Simulation summary

Sn5Co2Lu4 [C2/m] was studied in BLYP, where its calculated E_gap equals 0.00 eV.
Within DFT (LDA), Co2BaSi2 [I4/mmm] is found to have a density of states within about 0.2 eV of the Fermi energy of 0.418 states/eV per atom.
the AlGaN2 (010) surface [Pna21] (15.7 Å film) was studied in DFT-PBEsol, where its CBM depth below vacuum equals 3.37 eV.
Within optB88-vdW, the neutral H interstitial (H_i) in CoIrLaO6 [P312] (27-atom cell) is found to have a density of states within about 0.4 eV of the Fermi energy of 0.606 states/eV per atom, a spin polarization near the Fermi level of -10.79 %, a total spin magnetic moment of the cell of 6.314 Bohr magnetons and a largest local magnetic moment (spin contribution) of 0.909 Bohr magnetons.
Within HISS, Sn2HfMg [R-3m] is found to have a calculated E_gap of 0.00 eV.
Within DFT-PBEsol, Sn replacing As (Sn_As) (5-fold site) in Pd4La2As3Te [C222] (1 in 9) is found to have a substitutional energy of 0.23 eV.
Within rev-vdW-DF2, AlCo3Mn5Nb3 [P3m1] is found to have a density of states within about 0.4 eV of the Fermi energy of 1.216 states/eV per atom.
the PtSrO3 (11-20) surface [R-3] (8.3 Å film) was studied in DFT-r2SCAN, where its calculated E_gap equals 1.05 eV.
A neutral P-site vacancy (V_P) (site 2 of 2) in Ga5N2P2Sb [Cm] (30-atom cell) was studied in DFT-PBEsol, where its density of states within about 0.4 eV of the Fermi energy equals 0.200 states/eV per atom.
Within DFT-HSE06, a neutral Te-site vacancy (V_Te) (site 3 of 3) in Mo2W2S5Te3 [P3m1] (48-atom cell, from the pure elements) (remark: doubtful: it includes the strain energy of another functional's geometry) is found to have a ΔEf of 1.96 eV.
Within DFT (LDA), ZrAgCu2LiSe4 [P-42m] (remark: doubtful: it includes the strain energy of another functional's geometry) is found to have an E_f of -0.68 eV atom⁻¹.
Within DFT-HSE06, the MoNbSi (001) surface [Pnma] (12.0 Å film) is found to have a calculated E_gap of 0.00 eV.